Task: estimate the r2SCAN result for a (2 1 0)-oriented surface of Fe13Sn3 [Pm-3m].
Answer: surface energy γ 1.8 J m-2